DFT results

Ba4ZnTiOs2O12 (R-3m, rhombohedral) / r²SCAN / volume 13.1 Å³/atom